Crystal; Symmetry; Functional; net magnetization [μB/atom]
Cs3ErV2O8; P-3m1; r2SCAN+SOC; 0.2